Q: What does DFT-PBEsol give for L10 FeNi(110) (space group P4/mmm, #123) (8.7 Å film)?
A: The surface energy is 2.74 J/m².

Task: estimate the r2SCAN+rVV10 result for tetragonal La4Cu2O(100) (space group I4/mmm, #139) (12.3 Å film).
Answer: surface energy 1.05 J/m²

Task: estimate the PET-OMat-S (machine-learned potential) result for tetragonal ZrTa2N(100) (space group P4/nmm, #129) (9.9 Å film).
Answer: surface energy 2.30 J/m²

Task: estimate the TM result for hexagonal YHg3(10-10) (space group P63/mmc, #194) (11.3 Å film) (remark: doubtful: it includes the strain energy of another functional's geometry).
Answer: surface energy 1.06 J/m²

Task: estimate the DFT-PBEsol result for rhombohedral Mg2YPd4Al(11-20) (space group R-3m, #166) (4.5 Å film).
Answer: surface energy 1.21 J/m²

Q: What does hybrid DFT (HSE06) give for trigonal Rb2YScS4(11-20) (space group P-3m1, #164) (5.9 Å film)?
A: The surface energy is 0.62 J/m².

Q: What does DFT-PBEsol give for the (110) surface of Ru4FeAl5 (space group P4/mmm) (4.2 Å film)?
A: The surface energy is 2.49 J/m².

Q: What does hybrid DFT (HSE06) give for the (100) surface of MgSbSe2I (space group C2/m) (19.8 Å film)?
A: The surface energy is 0.14 J/m².

Q: What does DFT-PBEsol give for orthorhombic Ga5P2Sb3(100) (space group Imm2, #44) (4.1 Å film)?
A: The surface energy is 0.51 J/m².

Task: estimate the DFT-PBEsol result for trigonal Ti3MoRh2(10-10) (space group P-3m1, #164) (7.5 Å film).
Answer: surface energy 2.78 J/m²

Q: What does DFT-PBEsol give for tetragonal HfSiO4(110) (space group I41/amd, #141) (7.0 Å film)?
A: The surface energy is 1.38 J/m².

Task: estimate the r2SCAN+SOC result for the (110) surface of Po (space group Pm-3m) (11.7 Å film) (remark: doubtful: it includes the strain energy of another functional's geometry).
Answer: surface energy 0.23 J/m²